Computed values

According to r²SCAN+rVV10, a free-standing (111) film of 5 cation layers cut from monoclinic (P21/c) ZrO2 (with 4 × (O replaced by NH) on each face per 49 Å² cell) (remark: not checked against measurements) has a mean surface M–(μ_4-N) bond distance of 2.17 Å, an average Bader charge of 4-fold coordinated surface N of -1.65 e, a ⟨dM–NH⟩ for surface μ_3-NH of 2.28 Å, an average Bader charge of surface NH bonded to 3 cations of -1.27 e, a ⟨dM–NH₂⟩ for surface μ_2-NH₂ of 2.31 Å and an average Bader charge of surface NH₂ bonded to 2 cations of -0.66 e.
At the r²SCAN+rVV10 level, a vacuum-separated HfO₂ (100) slab containing 6 cation planes and constructed from the non-centrosymmetric orthorhombic structure (space group Pca2_1) (polar direction c, 3 O → 2 N exchanges at a density of 1 per 25 Å² on each side) (remark: not checked against measurements) shows a mean bond length of N bound to 4 cations (inside the film) of 2.03 Å and a mean Bader charge of N bound to 4 cations (inside the film) of -1.60 e.
At the r²SCAN+rVV10 level, a free-standing Hf₀.₅Zr₀.₅O₂ slab (parent phase: monoclinic P21/c, orientation: (100), cation layers: 6) (alternating Hf/Zr layers, NH substituted for O at 1 site(s) per 27 Å² cell on each side) (remark: not checked against measurements) shows a mean bond length of N bound to 4 cations (inside the film) of 2.11 Å and a mean Bader charge of N bound to 4 cations (inside the film) of -1.63 e.